Calculations on an O atom (neighbours Ga at 2.02 Å (which has 5 O), In at 2.12 Å (5 O), In at 2.18 Å (6 O), Zn at 2.20 Å (5 O)) in non-crystalline InGaZnO₄ formed by cooling at 3 kelvin per picosecond (defect-free, quenched sample 3, 1 eV broadening, energy scale calibrated to ZnO's measured peak) with r2SCAN with a full core hole (remark: such values missed their lab check; a learned potential made the glass) yield an oxygen K-edge XAS onset (0.25 Mb cross-section threshold) of 531.62 eV, a centroid energy of the O K-edge absorption spectrum between 528 and 548 eV of 538.43 eV, an O K-edge XANES peak energy (peak 1 of 3) of 533.7 eV, a hν at the 2nd of 3 O K-edge absorption maxima of 536.2 eV and a photon energy at the 3rd of 3 O K-edge absorption maxima of 540.4 eV.
Calculations on an O atom (neighbours Ga at 1.83 Å (which has 4 O), Ga at 1.92 Å (4 O), In at 2.12 Å (5 O); 3.94 Å from the defect) at an O vacancy (charge +2; the missing O was bonded to 1 In and 2 Ga; nearest metals Ga at 1.7 Å, Ga at 1.8 Å, In at 2.1 Å, Ga at 3.0 Å and Ga at 3.2 Å) in amorphous In-Ga mixed oxide with a molar In-to-Ga ratio of 1:1 (1 eV broadening, energy scale calibrated to ZnO's measured peak) with LAK with a full core hole on r2SCAN geometries (remark: such values missed their lab check; a learned potential made the glass) yield an oxygen K-edge XAS onset (0.25 Mb cross-section threshold) of 532.55 eV, a centroid energy of the O K-edge absorption spectrum between 528 and 548 eV of 538.49 eV, an O K-edge XANES peak energy (peak 1 of 2) of 535.4 eV and a hν at the 2nd of 2 O K-edge absorption maxima of 542.9 eV.
Calculations on an O atom (neighbours Zn at 2.01 Å (which has 4 O), In at 2.17 Å (6 O), Zn at 2.34 Å (5 O), In at 2.43 Å (6 O), In at 2.48 Å (6 O)) in amorphous In-Ga-Zn-O (In:Ga:Zn = 5:1:3) (defect-free, quenched sample 2, rearranged to a lower form, 1 eV broadening, energy scale calibrated to ZnO's measured peak) with r2SCAN with half a core hole (remark: such values missed their lab check; a learned potential made the glass) yield an oxygen K-edge XAS onset (0.25 Mb cross-section threshold) of 531.17 eV, a centroid energy of the O K-edge absorption spectrum between 528 and 548 eV of 538.06 eV, an O K-edge XANES peak energy (peak 1 of 3) of 533.9 eV, a hν at the 2nd of 3 O K-edge absorption maxima of 537.4 eV and a photon energy at the 3rd of 3 O K-edge absorption maxima of 543.4 eV.
With r2SCAN with half a core hole, we obtain for an O atom (neighbours Ga at 1.88 Å (which has 5 O), Zn at 1.93 Å (4 O), In at 2.06 Å (5 O)) in amorphous In-Ga-Zn oxide (In:Ga:Zn = 1:1:4) (defect-free, quenched sample 1, 1 eV broadening, energy scale calibrated to ZnO's measured peak) (remark: such values missed their lab check; a learned potential made the glass) an oxygen K-edge XAS onset (0.25 Mb cross-section threshold) of 531.48 eV, a centroid energy of the O K-edge absorption spectrum between 528 and 548 eV of 539.08 eV, an O K-edge XANES peak energy (peak 1 of 5) of 533.7 eV, a hν at the 2nd of 5 O K-edge absorption maxima of 537.3 eV, a photon energy at the 3rd of 5 O K-edge absorption maxima of 540.6 eV and an energy of the 4th of 5 peaks in the oxygen K-edge X-ray absorption spectrum of 542.9 eV.
Calculations on an O atom (neighbours Ga at 1.83 Å (which has 4 O), Ga at 1.91 Å (5 O), Ga at 1.93 Å (6 O)) in amorphous Ga2O3 (defect-free, quenched sample 2, 1 eV broadening, energy scale calibrated to ZnO's measured peak) with r2SCAN with a full core hole (remark: such values missed their lab check; a learned potential made the glass) yield an oxygen K-edge XAS onset (0.25 Mb cross-section threshold) of 533.06 eV, a centroid energy of the O K-edge absorption spectrum between 528 and 548 eV of 538.86 eV, an O K-edge XANES peak energy (peak 1 of 3) of 534.8 eV, a hν at the 2nd of 3 O K-edge absorption maxima of 538.8 eV and a photon energy at the 3rd of 3 O K-edge absorption maxima of 541.8 eV.
Calculations on an O atom (neighbours Zn at 2.04 Å (which has 4 O), Zn at 2.07 Å (4 O), In at 2.15 Å (5 O), In at 2.21 Å (6 O); 2.74 Å from the defect) at an O vacancy (charge 0; the missing O was bonded to 2 In and 2 Zn; nearest metals Zn at 1.6 Å, In at 2.0 Å, Zn at 2.1 Å, In at 2.3 Å and Zn at 3.4 Å) in amorphous In-Zn oxide (In:Zn = 1:1) (1 eV broadening, energy scale calibrated to ZnO's measured peak) with r2SCAN with a full core hole (remark: such values missed their lab check; a learned potential made the glass; it may ionize in a larger cell) yield an oxygen K-edge XAS onset (0.25 Mb cross-section threshold) of 531.31 eV, a centroid energy of the O K-edge absorption spectrum between 528 and 548 eV of 538.22 eV, an O K-edge XANES peak energy (peak 1 of 2) of 533.2 eV and a hν at the 2nd of 2 O K-edge absorption maxima of 537.2 eV.
With LAK with a full core hole on r2SCAN geometries, we obtain for an O atom (neighbours Ga at 1.84 Å (which has 4 O), Ga at 1.89 Å (4 O), In at 2.17 Å (5 O); 2.66 Å from the defect) at an O vacancy (charge 0; the missing O was bonded to 3 Ga; nearest metals Ga at 1.6 Å, Ga at 1.6 Å, Ga at 2.4 Å, Ga at 3.2 Å and Zn at 3.4 Å) in amorphous In-Ga-Zn oxide (In:Ga:Zn = 1:2:1) (1 eV broadening, energy scale calibrated to ZnO's measured peak) (remark: such values missed their lab check; a learned potential made the glass) an oxygen K-edge XAS onset (0.25 Mb cross-section threshold) of 532.12 eV, a centroid energy of the O K-edge absorption spectrum between 528 and 548 eV of 538.55 eV, an O K-edge XANES peak energy (peak 1 of 5) of 533.3 eV, a hν at the 2nd of 5 O K-edge absorption maxima of 535.7 eV, a photon energy at the 3rd of 5 O K-edge absorption maxima of 537.2 eV and an energy of the 4th of 5 peaks in the oxygen K-edge X-ray absorption spectrum of 540.4 eV.